DFT results

We ran DD-PBE0 on HSE06 geometries on a defect pair of chlorine incorporated on the oxygen sublattice and scandium incorporated on the zirconium sublattice in m-ZrO₂ (charge -1, spin 1/2, on the O site with 3 Zr at a mean 2.09 Å, about C1 symmetry, nucleus: Zr with 7 O at 2.05 to 2.30 Å, 3.29 Å from the atom with the most spin) (remark: hardly checked against measurements for such a metal; the orbital term is left out, and may be large; the isotropic part lacks core polarization) and found that its ⁹¹Zr dipolar hyperfine term T (A∥ = a_iso + 2T) is -0.87 MHz.